## D024 Pd3Ti in No. 194
rev-vdW-DF2 results
DOS near E_F (about ±0.4 eV): 0.531 states/eV per atom

## Fe6ZnInN2 in Fm-3m, neutral C interstitial, 40-atom cell
HSE06 hybrid DFT results
DOS near E_F (about ±0.4 eV): 0.288 states/eV per atom
DOS spin polarization near E_F: -53.53 %
total magnetic moment per cell: 55.07 μ_B
largest single-site spin moment (m_max): 2.462 μ_B